First-principles data

Formula; Theory; Interface energy E_int [J/m²]
AlN(0001) covered by ScB12; DFT (r2SCAN); 1.60
β-Ga2O3(010) covered by PtZn; DFT (r2SCAN); 1.83
Sc5Si3 on diamond(111); DFT (r2SCAN); 2.91
GaN(000-1) covered by ScRu; DFT (r2SCAN); 0.76
AlSb(001) covered by ZrNi; DFT (r2SCAN); 0.43
Si(111) covered by TiSi, with segregated In; DFT (r2SCAN); 1.43
Ga2AsP(001) covered by W; DFT (r2SCAN); 1.95
4H-SiC(0001) covered by Zr2Co; DFT (r2SCAN); 0.52
Ta2AlC on AlGaN2(000-1); DFT (r2SCAN); -1.82
ZnS(110) covered by CoSi2; DFT (r2SCAN); 1.61
Si(110) covered by ErSi, with segregated As; DFT (r2SCAN); 0.79
diamond(001) covered by CaAg; DFT (r2SCAN); 3.86
YAu on AlGaN2(000-1); DFT (r2SCAN); 0.50
SiGe(001) covered by Rh2P; DFT (r2SCAN); 0.04
V3Si on Si(001), with segregated Mg; DFT (r2SCAN); 1.11
InGaP2(001) covered by Be; DFT (r2SCAN); 1.41